the NH₃⁺ + InH₃ + 2e⁻ fragmentation channel of gas-phase InH₃(NH₃) under electron impact was studied in CCSD(T)//ωB97X-D3(BJ) (remark: not checked against measurements), where its thermochemical threshold energy at 0 K equals 10.86 eV.
Within detailed balance with unit sticking on RPBE//rev-vdW-DF2, MoOCl* on Si-terminated t-MoSi₂(112) (remark: the same calculation in rev-vdW-DF2 missed its lab check on binding energies) is found to have a log10 of the desorption rate constant in s⁻¹ (200 °C) of -29.0, a log10 of the desorption rate constant in s⁻¹ (300 °C) of -20.8 and a log10 of the desorption rate constant in s⁻¹ (400 °C) of -15.0.
An O atom (bonded to 1 In and 2 Zn; 3.46 Å from the defect) at an O vacancy (charge 0; the missing O was bonded to 1 In, 1 Ga and 2 Zn; nearest metals Ga at 1.7 Å, In at 1.8 Å, Zn at 2.5 Å, Zn at 2.6 Å and Ga at 3.4 Å) in InGaZnO₄ quenched into the amorphous state at 270 K ps⁻¹ was studied in HSE06 on r2SCAN geometries (remark: such values missed their lab check; a learned potential made the glass), where its quadrupole coupling C_Q of ¹⁷O equals 5.09 MHz.
Within DFT-r2SCAN, an O atom (bonded to 4 In and 1 Ga at 1.93 to 2.56 Å) in amorphous ternary oxide containing indium and gallium in a mole ratio of 2 to 1 (defect-free quenched configuration #2) (remark: such values missed their lab check; a learned potential made the glass; the sign means little, as η is near 1) is found to have a quadrupole coupling C_Q of ¹⁷O of -0.71 MHz and a field-gradient asymmetry η of 0.94.
the breaking of the silicon-silicon bond in Si(SiH₃)(OH)F-SiH₃ (a molecular model of silicon) by HF under aqueous conditions (microsolvated by 3 extra waters, 1 mol/L etchant, associative route) was studied in ωB97M-V/C-PCM//B3LYP-D4 (remark: this method missed its lab check), where its Gibbs energy barrier at 25 °C (largest rise from the reactants or any minimum reached first) equals 88.5 kJ/mol and its log10 of the Eyring rate per bond in s⁻¹ (25 °C, 1 mol/L of etchant) equals -2.7.
Within CCSD(T)//ωB97X-D3(BJ), the electron-attachment-induced cleavage of vapor-phase InCl₂(OH) into neutral InCl(OH) and the atomic chlorine anion (remark: not checked against measurements) is found to have a thermochemical threshold energy at 0 K of 0.21 eV.
the Cl₂ + Ge(OH)₂(GeH₃)₂ reaction yielding GeH₃Cl + GeCl(OH)₂(GeH₃) in water (undissociated solutes at 1 mol L⁻¹ in pure water, no explicit solvent molecules) was studied in LC-ωPBE-D3(BJ)/SMD//B3LYP-D4 (remark: checked against only a few measurements), where its Gibbs energy of reaction at 25 °C equals -320.5 kJ/mol.
A vacancy on the Si sublattice (V_Si) in YSi in Cmcm was studied in RPBE + dilute-defect thermodynamics (remark: the same calculation in r2SCAN missed its lab check on diffusion in compounds), where its effective (Arrhenius) formation energy at 300 °C (stoichiometric crystal) equals 1.92 eV, its effective (Arrhenius) formation energy at 300 °C (0.2 at.% excess Si) equals 3.18 eV and its effective (Arrhenius) formation energy at 300 °C (0.2 at.% excess Y) equals 0.00 eV.